DFT results

Calculations on an O atom (bonded to 2 In and 2 Zn; 4.00 Å from the defect) at an O vacancy with one H 2.6 Å away (charge -1; as H on metal; the missing O was bonded to 3 In and 1 Zn; the metals nearest to the vacant site are In at 1.8 Å, Zn at 2.3 Å, In at 2.3 Å, In at 2.6 Å and Zn at 2.8 Å) in a-InGaZnO (In:Ga:Zn = 2:1:3) with DFT-r2SCAN (remark: not checked against measurements; a learned potential made the glass; it may ionize in a larger cell; metals trap two of the electrons, and in HSE06 such forms are almost never as stable as charge +1; without the cell's charged background, about 0.2 eV higher per unit of positive charge; with the core hole its sign may differ) yield an O 1s binding energy shift in the initial-state approximation, relative to the O mean in the pristine film of -0.29 eV and an initial-state oxygen 1s core-electron binding energy minus that of the same atom without the defect of 0.03 eV.
Calculations on an O atom (bonded to 2 In and 1 Ga; 2.56 Å from the defect) at interstitial H (charge +1; as a hydroxyl; nearest metals In at 2.5 Å, In at 2.5 Å, In at 2.7 Å, Zn at 3.0 Å and In at 3.3 Å) in amorphous In-Ga-Zn oxide (In:Ga:Zn = 2:1:2) with DFT-r2SCAN (remark: not checked against measurements; a learned potential made the glass; without the cell's charged background, about 0.2 eV higher per unit of positive charge; with the core hole its sign may differ) yield an O 1s binding energy shift in the initial-state approximation, relative to the O mean in the pristine film of 0.23 eV and an initial-state oxygen 1s core-electron binding energy minus that of the same atom without the defect of -0.02 eV.
With DFT-r2SCAN, we obtain for an O atom (bonded to 1 In and 2 Ga; 2.76 Å from the defect) at an O vacancy holding one H (charge +1; as H on metal; the missing O was bonded to 1 In, 2 Ga and 1 Zn; nearest metals Ga at 1.8 Å, In at 2.3 Å, Ga at 2.8 Å, Zn at 2.9 Å and Zn at 3.2 Å) in a-InGaZnO (In:Ga:Zn = 1:4:1) (remark: not checked against measurements; a learned potential made the glass; without the cell's charged background, about 0.2 eV higher per unit of positive charge; with the core hole its sign may differ) an O 1s binding energy shift in the initial-state approximation, relative to the O mean in the pristine film of 0.09 eV and an initial-state oxygen 1s core-electron binding energy minus that of the same atom without the defect of 0.50 eV.
Calculations on an O atom (bonded to 2 Ga and 1 Zn; 3.68 Å from the defect) at an O vacancy (charge +2; the missing O was bonded to 3 Ga; nearest metals Ga at 2.1 Å, Ga at 2.1 Å, Ga at 2.6 Å, Ga at 2.8 Å and Zn at 2.9 Å) in amorphous Ga-Zn-O with Ga:Zn = 2:1 with DFT-r2SCAN (remark: not checked against measurements; a learned potential made the glass; without the cell's charged background, about 0.2 eV higher per unit of positive charge; with the core hole its sign may differ) yield an O 1s binding energy shift in the initial-state approximation, relative to the O mean in the pristine film of -0.16 eV and an initial-state oxygen 1s core-electron binding energy minus that of the same atom without the defect of -0.20 eV.
Calculations on an O atom (bonded to 2 Ga and 1 Zn; 3.40 Å from the defect) at an O vacancy (charge +2; the missing O was bonded to 1 Ga and 3 Zn; nearest metals Zn at 2.5 Å, Zn at 2.7 Å, Zn at 2.8 Å, Zn at 2.9 Å and Ga at 3.0 Å) in amorphous Ga-Zn-O with Ga:Zn = 1:2 with DFT-r2SCAN (remark: not checked against measurements; a learned potential made the glass; includes a lasting rearrangement of the glass; without the cell's charged background, about 0.2 eV higher per unit of positive charge; with the core hole its sign may differ) yield an O 1s binding energy shift in the initial-state approximation, relative to the O mean in the pristine film of -0.36 eV and an initial-state oxygen 1s core-electron binding energy minus that of the same atom without the defect of -0.46 eV.
With DFT-r2SCAN, we obtain for an O atom (neighbours Ga at 1.96 Å (which has 4 O), Zn at 1.97 Å (4 O), Zn at 2.14 Å (4 O), Zn at 2.14 Å (4 O); 1.78 Å from the defect) at an O vacancy (charge +2; the missing O was bonded to 1 Ga and 3 Zn; nearest metals Ga at 1.8 Å, Zn at 2.0 Å, Zn at 2.3 Å, Zn at 2.5 Å and Ga at 2.9 Å) in a-InGaZnO (In:Ga:Zn = 1:1:4) (remark: not checked against measurements; a learned potential made the glass; without the cell's charged background, about 0.2 eV higher per unit of positive charge; with the core hole its sign may differ) an O 1s binding energy shift in the initial-state approximation, relative to the O mean in the pristine film of 0.85 eV and an initial-state oxygen 1s core-electron binding energy minus that of the same atom without the defect of 1.47 eV.
With DFT-r2SCAN, we obtain for an O atom (bonded to 2 In and 1 Ga; 3.45 Å from the defect) at an O vacancy (charge +2; the missing O was bonded to 3 Ga; nearest metals Ga at 2.2 Å, Ga at 2.2 Å, Ga at 2.8 Å, Ga at 2.9 Å and Ga at 3.5 Å) in amorphous In-Ga-O with In:Ga = 1:1 (remark: not checked against measurements; a learned potential made the glass; without the cell's charged background, about 0.2 eV higher per unit of positive charge; with the core hole its sign may differ) an O 1s binding energy shift in the initial-state approximation, relative to the O mean in the pristine film of 0.17 eV and an initial-state oxygen 1s core-electron binding energy minus that of the same atom without the defect of 0.09 eV.
With DFT-r2SCAN, we obtain for an O atom (bonded to 3 Ga; 3.95 Å from the defect) at interstitial H (charge -1; as H on metal; nearest metals Ga at 1.6 Å, In at 2.5 Å, Ga at 2.7 Å, Ga at 2.8 Å and In at 3.5 Å) in amorphous In-Ga-O with In:Ga = 1:2 (remark: not checked against measurements; a learned potential made the glass; usually not the lowest form at this charge; includes a lasting rearrangement of the glass; without the cell's charged background, about 0.2 eV higher per unit of positive charge; with the core hole its sign may differ) an O 1s binding energy shift in the initial-state approximation, relative to the O mean in the pristine film of 0.29 eV and an initial-state oxygen 1s core-electron binding energy minus that of the same atom without the defect of 0.04 eV.
With DFT-r2SCAN, we obtain for an O atom (bonded to 4 In; 3.77 Å from the defect) (the lower in shift of 2 such) at an O vacancy with one H 4.3 Å away (charge -1; as H on metal; the missing O was bonded to 2 In and 1 Ga; the metals nearest to the vacant site are In at 1.8 Å, In at 2.0 Å, In at 2.2 Å, In at 2.3 Å and In at 3.8 Å) in amorphous In-Ga-O with In:Ga = 2:1 (remark: not checked against measurements; a learned potential made the glass; it may ionize in a larger cell; metals trap two of the electrons, and in HSE06 such forms are almost never as stable as charge +1; without the cell's charged background, about 0.2 eV higher per unit of positive charge; with the core hole its sign may differ) an O 1s binding energy shift in the initial-state approximation, relative to the O mean in the pristine film of -0.09 eV and an initial-state oxygen 1s core-electron binding energy minus that of the same atom without the defect of -0.14 eV.
Calculations on an O atom (bonded to 1 In, 2 Ga and 1 Zn; 3.23 Å from the defect) at an O vacancy holding one H (charge -1; as H on metal; the missing O was bonded to 2 Ga and 2 Zn; nearest metals Ga at 1.6 Å, Zn at 1.7 Å, Zn at 2.0 Å, Ga at 2.5 Å and Zn at 3.4 Å) in InGaZnO4 quenched into the amorphous state at 3 K ps⁻¹ with DFT-r2SCAN (remark: not checked against measurements; a learned potential made the glass; it may ionize in a larger cell; metals trap two of the electrons, and in HSE06 such forms are almost never as stable as charge +1; without the cell's charged background, about 0.2 eV higher per unit of positive charge; with the core hole its sign may differ) yield an O 1s binding energy shift in the initial-state approximation, relative to the O mean in the pristine film of 0.19 eV and an initial-state oxygen 1s core-electron binding energy minus that of the same atom without the defect of 0.07 eV.
Calculations on an O atom (bonded to 3 Ga; 3.10 Å from the defect) at an O vacancy (charge +2; the missing O was bonded to 3 Ga; nearest metals Ga at 2.0 Å, Ga at 2.2 Å, Ga at 2.6 Å, Ga at 3.1 Å and Ga at 3.4 Å) in a-Ga2O3 with DFT-r2SCAN (remark: not checked against measurements; a learned potential made the glass; without the cell's charged background, about 0.2 eV higher per unit of positive charge; with the core hole its sign may differ) yield an O 1s binding energy shift in the initial-state approximation, relative to the O mean in the pristine film of 0.65 eV and an initial-state oxygen 1s core-electron binding energy minus that of the same atom without the defect of 0.33 eV.
Calculations on an O atom (bonded to 1 In, 1 Ga and 1 Zn; 3.48 Å from the defect) at interstitial H (charge +1; as a hydroxyl; nearest metals Zn at 2.3 Å, Zn at 2.4 Å, Ga at 2.8 Å, Zn at 3.1 Å and Ga at 3.2 Å) in amorphous In-Ga-Zn oxide (In:Ga:Zn = 1:1:2) with DFT-r2SCAN (remark: not checked against measurements; a learned potential made the glass; without the cell's charged background, about 0.2 eV higher per unit of positive charge; with the core hole its sign may differ) yield an O 1s binding energy shift in the initial-state approximation, relative to the O mean in the pristine film of -0.17 eV and an initial-state oxygen 1s core-electron binding energy minus that of the same atom without the defect of 0.05 eV.
With DFT-r2SCAN, we obtain for an O atom (bonded to 1 In, 1 Ga and 1 Zn; 2.88 Å from the defect) at an O vacancy holding one H (charge -1; as H on metal; the missing O was bonded to 1 In, 2 Ga and 1 Zn; nearest metals Ga at 1.6 Å, Ga at 1.8 Å, Zn at 2.5 Å, In at 2.8 Å and Ga at 3.3 Å) in a-InGaZnO (In:Ga:Zn = 2:3:1) (remark: not checked against measurements; a learned potential made the glass; metals trap two of the electrons, and in HSE06 such forms are almost never as stable as charge +1; without the cell's charged background, about 0.2 eV higher per unit of positive charge; with the core hole its sign may differ) an O 1s binding energy shift in the initial-state approximation, relative to the O mean in the pristine film of -0.25 eV and an initial-state oxygen 1s core-electron binding energy minus that of the same atom without the defect of -0.16 eV.
Calculations on an O atom (of a hydroxyl; neighbours Zn at 1.96 Å (which has 3 O), Zn at 2.13 Å (4 O), Zn at 2.25 Å (4 O); H at 0.984 Å; 0.98 Å from the defect) at an O vacancy holding two H (charge +2; as one H on metal and a hydroxyl; the missing O was bonded to 1 Ga and 2 Zn; nearest metals Ga at 1.7 Å, Zn at 2.1 Å, Zn at 2.1 Å, Zn at 2.9 Å and Zn at 3.8 Å) in amorphous Ga-Zn-O with Ga:Zn = 1:1 with DFT-r2SCAN (remark: not checked against measurements; a learned potential made the glass; without the cell's charged background, about 0.2 eV higher per unit of positive charge; with the core hole its sign may differ) yield an O 1s binding energy shift in the initial-state approximation, relative to the O mean in the pristine film of 1.31 eV and an initial-state oxygen 1s core-electron binding energy minus that of the same atom without the defect of 2.11 eV.
Calculations on an O atom (bonded to 4 In; 2.61 Å from the defect) at interstitial H (charge -1; as H on metal; nearest metals In at 2.1 Å, In at 2.2 Å, In at 2.4 Å, In at 2.5 Å and In at 3.2 Å) in amorphous In2O3 with DFT-r2SCAN (remark: not checked against measurements; a learned potential made the glass; usually not the lowest form at this charge; includes a lasting rearrangement of the glass; without the cell's charged background, about 0.2 eV higher per unit of positive charge; with the core hole its sign may differ) yield an O 1s binding energy shift in the initial-state approximation, relative to the O mean in the pristine film of 0.50 eV and an initial-state oxygen 1s core-electron binding energy minus that of the same atom without the defect of -0.11 eV.
Calculations on an O atom (bonded to 4 Zn; 2.97 Å from the defect) at an O vacancy (charge 0; the missing O was bonded to 4 Zn; nearest metals Zn at 1.7 Å, Zn at 1.7 Å, Zn at 1.8 Å, Zn at 2.4 Å and Zn at 3.2 Å) in amorphous In-Zn oxide (In:Zn = 1:5) with DFT-r2SCAN (remark: not checked against measurements; a learned potential made the glass; with the core hole its sign may differ) yield an O 1s binding energy shift in the initial-state approximation, relative to the O mean in the pristine film of 0.23 eV and an initial-state oxygen 1s core-electron binding energy minus that of the same atom without the defect of 0.07 eV.
Calculations on an O atom (bonded to 1 Ga and 2 Zn; 3.47 Å from the defect) at interstitial H (charge -1; as a hydroxyl; nearest metals Zn at 2.4 Å, Ga at 2.4 Å, Zn at 2.5 Å, Zn at 2.7 Å and Zn at 2.7 Å) in amorphous Ga-Zn-O with Ga:Zn = 1:5 with DFT-r2SCAN (remark: not checked against measurements; a learned potential made the glass; metals trap two of the electrons, and in HSE06 such forms are almost never as stable as charge +1; includes a lasting rearrangement of the glass; without the cell's charged background, about 0.2 eV higher per unit of positive charge; with the core hole its sign may differ) yield an O 1s binding energy shift in the initial-state approximation, relative to the O mean in the pristine film of -0.34 eV and an initial-state oxygen 1s core-electron binding energy minus that of the same atom without the defect of -0.03 eV.
Calculations on an O atom (bonded to 4 Ga; to 3 Ga without the defect; 2.81 Å from the defect) at an O vacancy holding one H (charge +1; as H on metal; the missing O was bonded to 1 In and 2 Ga; nearest metals Ga at 1.7 Å, Ga at 1.8 Å, In at 2.6 Å, Ga at 3.3 Å and In at 3.7 Å) in amorphous In-Ga-O with In:Ga = 1:5 with DFT-r2SCAN (remark: not checked against measurements; a learned potential made the glass; without the cell's charged background, about 0.2 eV higher per unit of positive charge; with the core hole its sign may differ) yield an O 1s binding energy shift in the initial-state approximation, relative to the O mean in the pristine film of 0.59 eV and an initial-state oxygen 1s core-electron binding energy minus that of the same atom without the defect of 0.58 eV.
Calculations on an O atom (bonded to 2 In and 2 Zn; 3.59 Å from the defect) at interstitial H (charge -1; as H on metal; nearest metals Zn at 1.6 Å, In at 1.9 Å, Zn at 2.7 Å, Zn at 3.0 Å and Zn at 3.1 Å) in amorphous In-Zn-O with In:Zn = 1:3 with DFT-r2SCAN (remark: not checked against measurements; a learned potential made the glass; usually not the lowest form at this charge; without the cell's charged background, about 0.2 eV higher per unit of positive charge; with the core hole its sign may differ) yield an O 1s binding energy shift in the initial-state approximation, relative to the O mean in the pristine film of -0.07 eV and an initial-state oxygen 1s core-electron binding energy minus that of the same atom without the defect of -0.03 eV.
Calculations on an O atom (bonded to 4 In; 2.99 Å from the defect) at an O vacancy holding two H (charge 0; as two H on metals; the missing O was bonded to 3 In; nearest metals In at 2.0 Å, In at 2.3 Å, In at 2.5 Å, Zn at 2.9 Å and In at 3.4 Å) in amorphous In-Zn-O with In:Zn = 5:1 with DFT-r2SCAN (remark: not checked against measurements; a learned potential made the glass; with the core hole its sign may differ) yield an O 1s binding energy shift in the initial-state approximation, relative to the O mean in the pristine film of 0.29 eV and an initial-state oxygen 1s core-electron binding energy minus that of the same atom without the defect of 0.00 eV.
With DFT-r2SCAN, we obtain for an O atom (bonded to 3 Ga; 3.44 Å from the defect) at interstitial H (charge -1; as a hydroxyl; nearest metals Ga at 2.4 Å, Zn at 2.5 Å, Zn at 2.5 Å, Ga at 2.6 Å and Ga at 2.7 Å) in amorphous Ga-Zn-O with Ga:Zn = 5:1 (remark: not checked against measurements; a learned potential made the glass; metals trap two of the electrons; includes a lasting rearrangement of the glass; without the cell's charged background, about 0.2 eV higher per unit of positive charge; with the core hole its sign may differ) an O 1s binding energy shift in the initial-state approximation, relative to the O mean in the pristine film of 0.41 eV and an initial-state oxygen 1s core-electron binding energy minus that of the same atom without the defect of -0.34 eV.
Calculations on an O atom (bonded to 2 In and 2 Ga; 3.60 Å from the defect) at an O vacancy with one H 2.2 Å away (charge -1; as H on metal; the missing O was bonded to 2 In and 1 Zn; the metals nearest to the vacant site are In at 1.6 Å, Zn at 1.7 Å, In at 2.4 Å, Ga at 3.3 Å and In at 3.5 Å) in a-InGaZnO (In:Ga:Zn = 3:1:1) with DFT-r2SCAN (remark: not checked against measurements; a learned potential made the glass; it may ionize in a larger cell; metals trap two of the electrons, and in HSE06 such forms are almost never as stable as charge +1; without the cell's charged background, about 0.2 eV higher per unit of positive charge; with the core hole its sign may differ) yield an O 1s binding energy shift in the initial-state approximation, relative to the O mean in the pristine film of 0.53 eV and an initial-state oxygen 1s core-electron binding energy minus that of the same atom without the defect of -0.01 eV.
Calculations on an O atom (bonded to 1 In and 2 Ga; to 1 In and 3 Ga without the defect; 2.59 Å from the defect) at an O vacancy (charge +2; the missing O was bonded to 1 In and 3 Ga; nearest metals In at 2.0 Å, Ga at 2.3 Å, Ga at 2.3 Å, Ga at 2.6 Å and Ga at 3.4 Å) in a-InGaZnO (In:Ga:Zn = 1:2:1) with DFT-r2SCAN (remark: not checked against measurements; a learned potential made the glass; includes a lasting rearrangement of the glass; without the cell's charged background, about 0.2 eV higher per unit of positive charge; with the core hole its sign may differ) yield an O 1s binding energy shift in the initial-state approximation, relative to the O mean in the pristine film of 0.49 eV and an initial-state oxygen 1s core-electron binding energy minus that of the same atom without the defect of 0.09 eV.
Calculations on an O atom (bonded to 1 In and 3 Zn; 3.51 Å from the defect) at an O vacancy (charge +2; the missing O was bonded to 2 In and 2 Zn; nearest metals Zn at 2.1 Å, In at 2.4 Å, Zn at 2.5 Å, In at 2.7 Å and In at 3.2 Å) in amorphous In-Zn oxide (In:Zn = 2:1) with DFT-r2SCAN (remark: not checked against measurements; a learned potential made the glass; without the cell's charged background, about 0.2 eV higher per unit of positive charge; with the core hole its sign may differ) yield an O 1s binding energy shift in the initial-state approximation, relative to the O mean in the pristine film of 0.11 eV and an initial-state oxygen 1s core-electron binding energy minus that of the same atom without the defect of 0.10 eV.
With DFT-r2SCAN, we obtain for an O atom (bonded to 3 In and 1 Zn; 3.86 Å from the defect) at an O vacancy (charge 0; the missing O was bonded to 2 In, 1 Ga and 1 Zn; nearest metals In at 1.7 Å, In at 1.9 Å, Zn at 2.6 Å, Ga at 3.2 Å and Ga at 3.3 Å) in a-InGaZnO (In:Ga:Zn = 5:1:3) (remark: not checked against measurements; a learned potential made the glass; with the core hole its sign may differ) an O 1s binding energy shift in the initial-state approximation, relative to the O mean in the pristine film of -0.01 eV and an initial-state oxygen 1s core-electron binding energy minus that of the same atom without the defect of -0.14 eV.
With DFT-r2SCAN, we obtain for an O atom (bonded to 1 In and 3 Zn; 3.72 Å from the defect) at an O vacancy (charge +2; the missing O was bonded to 1 In and 3 Zn; nearest metals Zn at 2.1 Å, Zn at 2.3 Å, In at 2.6 Å, Zn at 2.9 Å and Zn at 2.9 Å) in amorphous In-Zn-O with In:Zn = 1:2 (remark: not checked against measurements; a learned potential made the glass; without the cell's charged background, about 0.2 eV higher per unit of positive charge; with the core hole its sign may differ) an O 1s binding energy shift in the initial-state approximation, relative to the O mean in the pristine film of 0.21 eV and an initial-state oxygen 1s core-electron binding energy minus that of the same atom without the defect of -0.07 eV.
Calculations on an O atom (bonded to 2 In and 1 Ga; 2.97 Å from the defect) at an O vacancy with one H 3.7 Å away (charge -1; as H on metal; the missing O was bonded to 1 In, 1 Ga and 1 Zn; the metals nearest to the vacant site are In at 2.2 Å, In at 2.6 Å, Ga at 3.3 Å, Zn at 3.6 Å and Ga at 3.8 Å) in a-InGaZnO (In:Ga:Zn = 2:1:1) with DFT-r2SCAN (remark: not checked against measurements; a learned potential made the glass; it may ionize in a larger cell; metals trap two of the electrons, and in HSE06 such forms are almost never as stable as charge +1; includes a lasting rearrangement of the glass; without the cell's charged background, about 0.2 eV higher per unit of positive charge; with the core hole its sign may differ) yield an O 1s binding energy shift in the initial-state approximation, relative to the O mean in the pristine film of -0.10 eV and an initial-state oxygen 1s core-electron binding energy minus that of the same atom without the defect of 0.12 eV.
Calculations on an O atom (bonded to 3 In and 1 Ga; 3.29 Å from the defect) at interstitial H (charge +1; as a hydroxyl; nearest metals Ga at 2.6 Å, In at 2.6 Å, In at 2.8 Å, In at 3.0 Å and In at 3.3 Å) in a-InGaZnO (In:Ga:Zn = 4:1:1) with DFT-r2SCAN (remark: not checked against measurements; a learned potential made the glass; the structure isn't a minimum in HSE06; includes a lasting rearrangement of the glass; without the cell's charged background, about 0.2 eV higher per unit of positive charge; with the core hole its sign may differ) yield an O 1s binding energy shift in the initial-state approximation, relative to the O mean in the pristine film of 0.65 eV and an initial-state oxygen 1s core-electron binding energy minus that of the same atom without the defect of 0.15 eV.
With DFT-r2SCAN, we obtain for an O atom (bonded to 3 In; 2.96 Å from the defect) at interstitial H (charge +1; as a hydroxyl; nearest metals In at 2.7 Å, In at 2.7 Å, In at 2.7 Å, In at 3.2 Å and In at 3.2 Å) in a-InGaZnO (In:Ga:Zn = 10:1:1) (remark: not checked against measurements; a learned potential made the glass; the structure isn't a minimum in HSE06; without the cell's charged background, about 0.2 eV higher per unit of positive charge; with the core hole its sign may differ) an O 1s binding energy shift in the initial-state approximation, relative to the O mean in the pristine film of -0.69 eV and an initial-state oxygen 1s core-electron binding energy minus that of the same atom without the defect of 0.08 eV.
With DFT-r2SCAN, we obtain for an O vacancy holding one H (charge +1) in a-InGaZnO (In:Ga:Zn = 3:2:1) (remark: not checked against measurements; a learned potential made the glass; without the cell's charged background, about 0.2 eV higher per unit of positive charge; with the core hole its sign may differ; some sites include a lasting rearrangement of the glass) an initial-state O 1s binding energy shift (averaged over O atoms within 4 Å of the defect, relative to the same atoms in the defect-free structure, mean of 25 sites) of 0.11 eV, an initial-state chemical shift of the O 1s binding energy (average for neighbouring O atoms up to 4 Å from the defect, relative to their own defect-free values, lower end of the range over 25 sites) of -0.08 eV and an initial-state O 1s binding energy shift (averaged over O atoms within 4 Å of the defect, relative to the same atoms in the defect-free structure, maximum of 25 sites) of 0.35 eV.
Calculations on an O atom (bonded to 2 In and 2 Ga; 2.56 Å from the defect) at an O vacancy holding one H (charge -1; as H on metal; the missing O was bonded to 3 In and 1 Ga; nearest metals In at 1.9 Å, In at 2.0 Å, Ga at 2.1 Å, In at 2.7 Å and Ga at 3.7 Å) in amorphous In-Ga oxide (In:Ga = 3:1) with DFT-r2SCAN (remark: not checked against measurements; a learned potential made the glass; it may ionize in a larger cell; metals trap two of the electrons, and in HSE06 such forms are almost never as stable as charge +1; without the cell's charged background, about 0.2 eV higher per unit of positive charge; with the core hole its sign may differ) yield an O 1s binding energy shift in the initial-state approximation, relative to the O mean in the pristine film of 0.52 eV and an initial-state oxygen 1s core-electron binding energy minus that of the same atom without the defect of 0.32 eV.
Calculations on an O atom (bonded to 3 Ga and 1 Zn; to 1 Ga and 3 Zn without the defect; 2.30 Å from the defect) at an O vacancy with one H 3.6 Å away (charge -1; as H on metal; the missing O was bonded to 1 Ga and 3 Zn; the metals nearest to the vacant site are Zn at 1.2 Å, Ga at 1.6 Å, Zn at 2.4 Å, Ga at 3.0 Å and Ga at 3.5 Å) in a-InGaZnO (In:Ga:Zn = 1:3:2) with DFT-r2SCAN (remark: not checked against measurements; a learned potential made the glass; metals trap two of the electrons, and in HSE06 such forms are almost never as stable as charge +1; without the cell's charged background, about 0.2 eV higher per unit of positive charge; with the core hole its sign may differ) yield an O 1s binding energy shift in the initial-state approximation, relative to the O mean in the pristine film of -0.13 eV and an initial-state oxygen 1s core-electron binding energy minus that of the same atom without the defect of 0.04 eV.